Calculated properties

GaP at strain ε = +0.5% (C content 4×10¹³ cm⁻³) | effective-mass theory with HSE06 parameters and dopant level | binding energy 46.2 meV | rms radius r_rms 2.43 nm
CoCsSn₄ in I4/mcm | PBE | volumetric mass density 5.83 g cm⁻³ | crystal binding energy relative to isolated atoms 3.17 eV/atom | electronic DOS g(E_F) 0.40 per eV per atom
AsSiW in C2/m | r2SCAN+rVV10 | magnetic moment 0.00 μ_B/atom
Ge₂S₆Sn in Ccce | HSE06 | calculated band gap E_g 1.99 eV
ATS-SiO₂ (300 K, 8 bar) | PBE-D3(BJ) | relative energy (quartz form = 0) 10.2 kJ/mol per T
(111)-oriented Re₂TiV surface in Fm3̄m | r2SCAN+rVV10 | E_surf 3.89 J/m²
(001)-oriented CaDySi surface in Pnma | r2SCAN | E_surf 0.84 J/m²
Si–45% Ge alloy with boron doping of 10^15.1 cm⁻³, grown at 700 °C under a hydrogen partial pressure of 10^−2 bar and post-annealed at 675 °C | VASP (PBEsol with hybrid band edges) | decimal logarithm of the hole number density per cubic centimetre 15.10 | log₁₀ of the solute saturation concentration in cm⁻³ 18.74
hexagonal sodium antimonide in P6₃/mmc | r2SCAN+rVV10 | magnetic moment 0.00 μ_B/atom
Cu₇Pd in Im3̄m | PBE | volumetric mass density 9.13 g cm⁻³ | ΔE vs. competing phases 48 meV atom⁻¹ | crystal binding energy relative to isolated atoms 3.55 eV/atom | electronic DOS g(E_F) 0.37 per eV per atom
La₆O₁₂Th in P2/m | r2SCAN | volume per atom 16.4 Å³ per atom
BaGeLiPd in P2₁/m | PBE | magnetic moment 0.00 μ_B/atom